Task: estimate the r2SCAN meta-GGA result for an H atom (of a hydroxyl; nearest O at 0.982 and 1.93 Å; its O has Ga at 1.86 Å (which has 5 O), In at 2.14 Å (5 O)) at interstitial H (charge -1; as a hydroxyl; nearest metals Ga at 2.3 Å, In at 2.8 Å, In at 2.9 Å, In at 3.2 Å and In at 3.3 Å) in amorphous InGaZnO$_4$ (remark: such values missed their lab check, which had only other elements; a learned potential made the glass; it may ionize in a larger cell; metals trap two of the electrons, and in HSE06 such forms are almost never as stable as charge +1).
Answer: ²H QCC (C_Q) 0.244 MHz and EFG asymmetry parameter η 0.08